Task: estimate the ωB97M-V//ωB97X-D3(BJ) result for the gas-phase dissociation CCl3O⁺ (in loosely held pieces) → CCl3 + O⁺ (parent molecule: trichloromethoxy radical) (remark: not checked against measurements; unsure, as CCSD(T) disagrees).
Answer: dissociation energy at 0 K 9.29 eV

Q: What does r2SCAN + SOC give for YPd intermetallic (Cmcm) (remark: not checked against measurements)?
A: The ρλ along the a axis at constant λ is 12.2 ×10⁻¹⁶ Ω m², the (ρ₀λ)_b, constant mean free path is 22.8 ×10⁻¹⁶ Ω m², the (ρ₀λ)_c, constant mean free path is 8.89 ×10⁻¹⁶ Ω m² and the directionally averaged resistivity–mean free path product, constant-λ approximation is 12.6 ×10⁻¹⁶ Ω m².

Task: estimate the LAK on r2SCAN geometries result for an O atom (bonded to 1 In and 2 Ga; 2.79 Å from the defect) at an O vacancy holding two H (charge +2; as one H on metal and a hydroxyl; the missing O was bonded to 1 In, 1 Ga and 2 Zn; nearest metals Ga at 1.8 Å, In at 2.1 Å, Zn at 2.4 Å, Zn at 2.5 Å and In at 3.5 Å) in a-InGaZnO4 model prepared by cooling at 270 K/ps (remark: such values missed their lab check; a learned potential made the glass).
Answer: ¹⁷O QCC (C_Q) 5.17 MHz

Q: What does CCSD(T) with measured sublimation enthalpies give for the reaction Ir(CH2CHCHCH2)Cp(g) → Ir(s) + 9/2 C2H2(g) + H2(g)?
A: The ΔrH(298 K) is 8.12 eV.